Calculated properties

compound & symmetry & functional & result \\
\hline
trigonal InB5N6 & P3m1, No. 156 & MACE-MPA-0 (machine-learned potential) & C44 97.08 GPa \\
rhombohedral HgCdS2 & R3m, No. 160 & PET-OMat-S (machine-learned potential) & C44 14.87 GPa; Hill-averaged Poisson ratio 0.348; speed of sound (longitudinal, polycrystalline) 3.544 km/s; vt (polycrystal) 1.709 km/s; θD^el 191.8 K \\